| Compound | Symmetry | System | Method | Remark | Static dielectric constant κ |
|---|---|---|---|---|---|
| AtBa₂O₆Rb | R-3 | - | DFT-r2SCAN | - | 12.3 |
| Li3AlGa2O6 | C2/m | - | DFT-PBEsol | - | 14.8 |
| Al5P4As | R3m | - | DFT-PBEsol | - | 10.7 |
| AsAuO₂ | P2₁/m | - | DFT-PBEsol | doubtful | 28.0 |
| Bi₂FLuO₄ | C2/m | - | DFT-r2SCAN | - | 49.7 |
| FH₃K₂Mg | Immm | at a pressure of 3 GPa | DFT-PBEsol | - | 6.7 |
| LaTe2 | C2/m | - | DFT-r2SCAN | doubtful | 23.2 |
| AlIrLiTa | F-43m | ε_biax = +1.5% in the (001) plane | DFT-PBEsol | doubtful | 34.0 |
| Be₂STe₃Zn₂ | Pmm2 | - | DFT-PBEsol | - | 10.3 |
| Be₂P₄SiSn | I-4 | ε_biax = +1% in the (001) plane | DFT-PBEsol | doubtful | 12.3 |
| AgClSSr | P4/nmm | - | DFT-r2SCAN | - | 30.5 |
| As₁₀P₂Ru₃ | P-1 | - | DFT-PBEsol | doubtful | 28.8 |